{"compound": "C2 Hf2 N1 Zr1", "space_group": "I4mm", "method": "GGA-PBEsol", "density of states within about 0.2 eV of the Fermi level [states/eV per atom]": 0.211, "shear modulus (Hill average) [GPa]": 195.9, "Young's modulus (Hill average) [GPa]": 468.6, "elastic constant C11 [GPa]": 507.5, "elastic constant C12 [GPa]": 155.1, "elastic constant C13 [GPa]": 108.1}
{"compound": "Ga1 Sr1 Zn2", "space_group": "R-3m", "method": "HSE06 hybrid DFT", "transverse speed of sound in a polycrystal [km/s]": 2.010, "elastic Debye temperature [K]": 232.5}
{"compound": "Ga3 N1 Sb2", "space_group": "I-4m2", "method": "HSEsol", "lowest optical phonon at the zone centre (negative if imaginary) [cm⁻¹]": 39.72}
{"compound": "CsGeO6I", "space_group": "P312", "method": "PBEsol+D3(BJ)", "energy of formation [eV/atom]": -1.27}
{"compound": "Au3 In2 Mg1", "space_group": "P-3m1", "method": "r²SCAN+SOC", "density of states within about 0.2 eV of the Fermi level [states/eV per atom]": 0.294}
{"compound": "Cd2 Mn1 S3", "space_group": "P63mc", "system": "ε_biax = +2% in the (11-20) plane", "method": "r2SCAN meta-GGA", "remark": "not the ground state", "volume [Å³/atom]": 24.7}
{"compound": "Zn4SbPN6", "space_group": "Cm", "method": "r2SCAN meta-GGA", "hole mass (harmonic mean over directions) [m_e]": 0.863}
{"compound": "Hf1 Ni6 Sn1", "space_group": "P4/mmm", "method": "HSE06 hybrid DFT", "density of states within about 0.2 eV of the Fermi level [states/eV per atom]": 0.175}